First-principles data

Task: estimate the PBEsol result for BaRu2Ga5 (Immm, No. 71).
Answer: bulk modulus 56 GPa

Q: What does Stillinger-Weber (force field) give for Cd5Hg3S7Te (Cm, No. 8)?
A: The bulk modulus is 61 GPa.

Task: estimate the SevenNet-l3i5+D3(BJ) (machine-learned potential) result for barium aluminum niobate (Fm-3m, No. 225).
Answer: bulk modulus 166 GPa

Task: estimate the PBEsol result for CuH2OCl (Pmma, No. 51).
Answer: bulk modulus 39 GPa

Q: What does r²SCAN+D3(BJ) give for HgB2C8N8 (P-3m1)?
A: The bulk modulus is 17 GPa.

Task: estimate the MACE-MPA-0 (machine-learned potential) result for VPdS2 (P-6m2, No. 187).
Answer: bulk modulus 92 GPa

Q: What does PBEsol give for Ta4W5 (P-3m1, No. 164)?
A: The bulk modulus is 272 GPa.

Task: estimate the r2SCAN result for FeSb2O6 (P-31m, No. 162).
Answer: bulk modulus 133 GPa